Simulation summary

r²SCAN+rVV10//rev-vdW-DF2 gives solid Ru(C7H4BrO2)(acac)2 (C7H4BrO2 has SMILES O=c1ccc(Br)ccc1[O-]) (molecular crystal, space group P21, 2 formula units per primitive cell) (remark: the same calculation in rev-vdW-DF2 missed its lab check on differences between like compounds) a static energy of sublimation ΔE_sub, phonons and molecular vibrations excluded of 173.2 kJ mol⁻¹ and a latent heat of sublimation at 298 K, estimated by subtracting 2RT from the static energy of 168.2 kJ mol⁻¹.
rev-vdW-DF2 predicts that the sublimation Al2(C8H15N2)2(Et)4(s) → Al2(C8H15N2)2(Et)4(g) (C8H15N2 has SMILES CCC(C)N=C1CCC[N-]1) (molecular solid crystallizing in P21/c, primitive cell containing 2 formula units) (remark: this method missed its lab check on differences between like compounds; this functional's sublimation energies depend on the pseudopotentials) has a static energy of sublimation ΔE_sub, phonons and molecular vibrations excluded of 166.9 kJ mol⁻¹, a latent heat of sublimation at 298 K, estimated by subtracting 2RT from the static energy of 161.9 kJ mol⁻¹, an energy required to separate the crystal into isolated molecules frozen at their crystal geometry of 174.9 kJ mol⁻¹ and a single-molecule energy change on optimisation in vacuo from the solid-state geometry of -8.0 kJ mol⁻¹.
r²SCAN-D4//rev-vdW-DF2 gives the sublimation Sb2Cl10(s) → Sb2Cl10(g) (SMILES [Cl][Sb-]1([Cl])([Cl])([Cl])[Cl+][Sb-]([Cl])([Cl])([Cl])([Cl])[Cl+]1) (molecular crystal, space group P21/c, 4 formula units per primitive cell) (remark: the same calculation in rev-vdW-DF2 missed its lab check on differences between like compounds) a static energy of sublimation ΔE_sub, phonons and molecular vibrations excluded of 101.3 kJ mol⁻¹, a heat of sublimation at 298 K of 96.3 kJ mol⁻¹ and a D4 contribution to ΔE_sub (static) of 71.2 kJ mol⁻¹.
r²SCAN-D4//rev-vdW-DF2 gives solid Ir(C8H8)(C5H5) (C8H8 has SMILES C1=CC=CC=CC=C1) (molecular crystal, space group P21/c, 4 formula units per primitive cell, hypothetical packing copied from the Co analogue) (remark: the same calculation in rev-vdW-DF2 missed its lab check on differences between like compounds) a static energy of sublimation ΔE_sub, phonons and molecular vibrations excluded of 96.3 kJ mol⁻¹, a latent heat of sublimation at 298 K, estimated by subtracting 2RT from the static energy of 91.4 kJ mol⁻¹ and a D4 contribution to ΔE_sub (static) of 61.7 kJ mol⁻¹.